Simulation summary

## BN (space group F-43m, No. 216), N vacancy, charge +2, spin 1/2, about Td symmetry, nucleus: B with 3 N at 1.49 Å, with the most spin, mean of 4 alike
HSE06 hybrid DFT results
remark: in a test radical the isotropic part was over 25% off the all-electron value
principal ¹¹B hyperfine value (smallest in size): 1.88 MHz
principal ¹¹B hyperfine value (middle in size): 1.88 MHz
principal ¹¹B hyperfine value (largest in size): 30.9 MHz
core-polarization part of the isotropic ¹¹B hyperfine coupling: -11.7 MHz